Computed values

Sr3N2 (R-3c) by DFT (r2SCAN) -> bulk modulus divided by modulus of rigidity 2.15, vl 4.69 km s⁻¹, transverse wave speed cT 2.51 km s⁻¹, average acoustic velocity 2.81 km s⁻¹, Debye temperature (ΘD) 296 K, theoretical minimum κL 0.68 W/(m·K)
Y5CTe4 (I4, #79) by r²SCAN+rVV10 (remark: metallic, and in good metals electrons carry most of the heat) -> bulk modulus divided by modulus of rigidity 1.95, vl 4.21 km s⁻¹, transverse wave speed cT 2.32 km s⁻¹, average acoustic velocity 2.59 km s⁻¹, Debye temperature (ΘD) 258 K, theoretical minimum κL 0.55 W/(m·K)
Na2In2B2P4O16(OH)2 (P21/c) by DFT (r2SCAN) -> bulk modulus divided by modulus of rigidity 1.78, vl 5.81 km s⁻¹, transverse wave speed cT 3.29 km s⁻¹, average acoustic velocity 3.66 km s⁻¹, Debye temperature (ΘD) 488 K, theoretical minimum κL 1.4 W/(m·K)
Cu4Al (I4/m) by DFT (r2SCAN) (remark: metallic, and in good metals electrons carry most of the heat) -> bulk modulus divided by modulus of rigidity 3.13, vl 5.29 km s⁻¹, transverse wave speed cT 2.51 km s⁻¹, average acoustic velocity 2.82 km s⁻¹, Debye temperature (ΘD) 367 K, theoretical minimum κL 1.1 W/(m·K)
intermetallic TiVMoRh (F-43m, #216) by DFT (r2SCAN) (remark: metallic, and in good metals electrons carry most of the heat) -> bulk modulus divided by modulus of rigidity 2.25, vl 6.44 km s⁻¹, transverse wave speed cT 3.41 km s⁻¹, average acoustic velocity 3.81 km s⁻¹, Debye temperature (ΘD) 466 K, theoretical minimum κL 1.2 W/(m·K)
intermetallic Sr4Cu3Ag (Pmm2, #25) by DFT (r2SCAN) (remark: metallic, and in good metals electrons carry most of the heat) -> bulk modulus divided by modulus of rigidity 1.90, vl 3.28 km s⁻¹, transverse wave speed cT 1.83 km s⁻¹, average acoustic velocity 2.03 km s⁻¹, Debye temperature (ΘD) 197 K, theoretical minimum κL 0.41 W/(m·K)
B2 strontium monotelluride by r²SCAN+rVV10 -> bulk modulus divided by modulus of rigidity 2.46, vl 3.40 km s⁻¹, transverse wave speed cT 1.75 km s⁻¹, average acoustic velocity 1.96 km s⁻¹, Debye temperature (ΘD) 181 K, theoretical minimum κL 0.37 W/(m·K)
PbGeS3 (P2_1/c, #14) by r²SCAN+rVV10 -> bulk modulus divided by modulus of rigidity 1.53, vl 3.18 km s⁻¹, transverse wave speed cT 1.88 km s⁻¹, average acoustic velocity 2.08 km s⁻¹, Debye temperature (ΘD) 212 K, theoretical minimum κL 0.45 W/(m·K)
calcium nickel oxide Ca2Ni3O8 (C2/m, #12) by r²SCAN+U -> bulk modulus divided by modulus of rigidity 2.41, vl 7.17 km s⁻¹, transverse wave speed cT 3.70 km s⁻¹, average acoustic velocity 4.14 km s⁻¹, Debye temperature (ΘD) 554 K, theoretical minimum κL 1.6 W/(m·K)
hafnium gallium nitride Hf10Ga6N (P-31m, #162) by DFT (r2SCAN) (remark: metallic, and in good metals electrons carry most of the heat) -> bulk modulus divided by modulus of rigidity 1.83, vl 4.47 km s⁻¹, transverse wave speed cT 2.52 km s⁻¹, average acoustic velocity 2.80 km s⁻¹, Debye temperature (ΘD) 317 K, theoretical minimum κL 0.77 W/(m·K)
potassium copper hafnium fluoride KCuHfF7 (Cmcm, #63) by DFT (r2SCAN) -> bulk modulus divided by modulus of rigidity 2.45, vl 4.24 km s⁻¹, transverse wave speed cT 2.18 km s⁻¹, average acoustic velocity 2.44 km s⁻¹, Debye temperature (ΘD) 308 K, theoretical minimum κL 0.86 W/(m·K)
Cd2OSe (I-42d) by DFT (r2SCAN) -> bulk modulus divided by modulus of rigidity 4.86, vl 3.94 km s⁻¹, transverse wave speed cT 1.58 km s⁻¹, average acoustic velocity 1.79 km s⁻¹, Debye temperature (ΘD) 192 K, theoretical minimum κL 0.51 W/(m·K)
intermetallic Ca2CoRhSn4 (Amm2, #38) by DFT (r2SCAN) (remark: metallic, and in good metals electrons carry most of the heat) -> bulk modulus divided by modulus of rigidity 1.64, vl 4.13 km s⁻¹, transverse wave speed cT 2.39 km s⁻¹, average acoustic velocity 2.66 km s⁻¹, Debye temperature (ΘD) 283 K, theoretical minimum κL 0.64 W/(m·K)
La2NiGaSi2 (Imm2) by DFT (r2SCAN) (remark: metallic, and in good metals electrons carry most of the heat) -> bulk modulus divided by modulus of rigidity 1.78, vl 5.13 km s⁻¹, transverse wave speed cT 2.91 km s⁻¹, average acoustic velocity 3.23 km s⁻¹, Debye temperature (ΘD) 346 K, theoretical minimum κL 0.79 W/(m·K)
intermetallic CaMg14Ga (Amm2, #38) by DFT (r2SCAN) (remark: metallic, and in good metals electrons carry most of the heat) -> bulk modulus divided by modulus of rigidity 2.46, vl 5.39 km s⁻¹, transverse wave speed cT 2.77 km s⁻¹, average acoustic velocity 3.10 km s⁻¹, Debye temperature (ΘD) 324 K, theoretical minimum κL 0.75 W/(m·K)
intermetallic Ta3Nb4Rh (P4/mmm, #123) by DFT (r2SCAN) (remark: metallic, and in good metals electrons carry most of the heat) -> bulk modulus divided by modulus of rigidity 4.07, vl 4.69 km s⁻¹, transverse wave speed cT 2.02 km s⁻¹, average acoustic velocity 2.28 km s⁻¹, Debye temperature (ΘD) 262 K, theoretical minimum κL 0.72 W/(m·K)
intermetallic Mg5ZnGa (P4/mmm, #123) by DFT (r2SCAN) (remark: metallic, and in good metals electrons carry most of the heat) -> bulk modulus divided by modulus of rigidity 2.03, vl 5.01 km s⁻¹, transverse wave speed cT 2.73 km s⁻¹, average acoustic velocity 3.05 km s⁻¹, Debye temperature (ΘD) 329 K, theoretical minimum κL 0.77 W/(m·K)
chromium niobium sulfide CrNb2S6 (C2/m, #12) by r²SCAN+rVV10 (remark: metallic, and in good metals electrons carry most of the heat) -> bulk modulus divided by modulus of rigidity 1.78, vl 4.20 km s⁻¹, transverse wave speed cT 2.38 km s⁻¹, average acoustic velocity 2.65 km s⁻¹, Debye temperature (ΘD) 291 K, theoretical minimum κL 0.68 W/(m·K)
Cu4O(AsO4)2 (P-1, #2) by DFT (r2SCAN) -> bulk modulus divided by modulus of rigidity 1.97, vl 5.00 km s⁻¹, transverse wave speed cT 2.75 km s⁻¹, average acoustic velocity 3.07 km s⁻¹, Debye temperature (ΘD) 398 K, theoretical minimum κL 1.1 W/(m·K)
europium lutetium oxide EuLu2O4 (Pnma, #62) by DFT (r2SCAN) -> bulk modulus divided by modulus of rigidity 1.78, vl 4.92 km s⁻¹, transverse wave speed cT 2.79 km s⁻¹, average acoustic velocity 3.10 km s⁻¹, Debye temperature (ΘD) 385 K, theoretical minimum κL 1.0 W/(m·K)
intermetallic Ti3MoGa2 (Cmmm, #65) by DFT (r2SCAN) (remark: metallic, and in good metals electrons carry most of the heat) -> bulk modulus divided by modulus of rigidity 2.04, vl 6.05 km s⁻¹, transverse wave speed cT 3.30 km s⁻¹, average acoustic velocity 3.68 km s⁻¹, Debye temperature (ΘD) 438 K, theoretical minimum κL 1.1 W/(m·K)
intermetallic La2Co2Cu (Immm, #71) by DFT (r2SCAN) (remark: metallic, and in good metals electrons carry most of the heat) -> bulk modulus divided by modulus of rigidity 3.52, vl 3.57 km s⁻¹, transverse wave speed cT 1.62 km s⁻¹, average acoustic velocity 1.83 km s⁻¹, Debye temperature (ΘD) 201 K, theoretical minimum κL 0.51 W/(m·K)
dysprosium manganese germanide DyMn2Ge2 (I4/mmm, #139) by DFT (r2SCAN) (remark: metallic, and in good metals electrons carry most of the heat) -> bulk modulus divided by modulus of rigidity 1.68, vl 4.48 km s⁻¹, transverse wave speed cT 2.58 km s⁻¹, average acoustic velocity 2.87 km s⁻¹, Debye temperature (ΘD) 326 K, theoretical minimum κL 0.78 W/(m·K)
CuGa2 (Fm-3m) by DFT (r2SCAN) (remark: metallic, and in good metals electrons carry most of the heat) -> bulk modulus divided by modulus of rigidity 2.54, vl 4.45 km s⁻¹, transverse wave speed cT 2.26 km s⁻¹, average acoustic velocity 2.54 km s⁻¹, Debye temperature (ΘD) 301 K, theoretical minimum κL 0.79 W/(m·K)
neodymium(III) phosphate (NdPO4) (P2_1/c, #14) by DFT (r2SCAN) -> bulk modulus divided by modulus of rigidity 2.03, vl 6.23 km s⁻¹, transverse wave speed cT 3.40 km s⁻¹, average acoustic velocity 3.79 km s⁻¹, Debye temperature (ΘD) 489 K, theoretical minimum κL 1.4 W/(m·K)
K2PtF6 (P-3m1) by DFT (r2SCAN) -> bulk modulus divided by modulus of rigidity 2.04, vl 3.37 km s⁻¹, transverse wave speed cT 1.83 km s⁻¹, average acoustic velocity 2.05 km s⁻¹, Debye temperature (ΘD) 249 K, theoretical minimum κL 0.65 W/(m·K)
rubidium vanadium bromide Rb3V2Br9 (P6_3/mmc, #194) by r²SCAN+U+rVV10 -> bulk modulus divided by modulus of rigidity 2.67, vl 2.51 km s⁻¹, transverse wave speed cT 1.25 km s⁻¹, average acoustic velocity 1.40 km s⁻¹, Debye temperature (ΘD) 133 K, theoretical minimum κL 0.28 W/(m·K)
intermetallic LaNiAuAl5 (Imm2, #44) by DFT (r2SCAN) (remark: metallic, and in good metals electrons carry most of the heat) -> bulk modulus divided by modulus of rigidity 1.66, vl 5.52 km s⁻¹, transverse wave speed cT 3.19 km s⁻¹, average acoustic velocity 3.54 km s⁻¹, Debye temperature (ΘD) 401 K, theoretical minimum κL 0.96 W/(m·K)
intermetallic Ta2NbRh (Ama2, #40) by DFT (r2SCAN) (remark: metallic, and in good metals electrons carry most of the heat) -> bulk modulus divided by modulus of rigidity 2.09, vl 5.26 km s⁻¹, transverse wave speed cT 2.84 km s⁻¹, average acoustic velocity 3.17 km s⁻¹, Debye temperature (ΘD) 367 K, theoretical minimum κL 0.92 W/(m·K)
calcium copper gallium fluoride CaCu2GaF8 (C2/m, #12) by DFT (r2SCAN) -> bulk modulus divided by modulus of rigidity 3.37, vl 4.91 km s⁻¹, transverse wave speed cT 2.26 km s⁻¹, average acoustic velocity 2.55 km s⁻¹, Debye temperature (ΘD) 325 K, theoretical minimum κL 0.96 W/(m·K)
BiCrGeO6 (P4_2nm, #102) by r²SCAN+U -> bulk modulus divided by modulus of rigidity 1.98, vl 6.87 km s⁻¹, transverse wave speed cT 3.77 km s⁻¹, average acoustic velocity 4.20 km s⁻¹, Debye temperature (ΘD) 564 K, theoretical minimum κL 1.6 W/(m·K)
Ni3Rh (I4/mmm) by DFT (r2SCAN) (remark: metallic, and in good metals electrons carry most of the heat) -> bulk modulus divided by modulus of rigidity 2.17, vl 6.00 km s⁻¹, transverse wave speed cT 3.21 km s⁻¹, average acoustic velocity 3.58 km s⁻¹, Debye temperature (ΘD) 472 K, theoretical minimum κL 1.4 W/(m·K)